Calculated properties

Crystal & Space group & Method & Theoretical bandgap energy [eV] \\
\hline
Be2SSe & P-4m2 & evGW0@PBEsol & 3.80 \\